DFT results

MnFe3 (Pm-3n)
functional: LAK
remark: doubtful: it includes the strain energy of another functional's geometry
enthalpy of mixing ΔH_mix with respect to pure Pm-3n manganese and Pm-3n iron: -149.0 meV/atom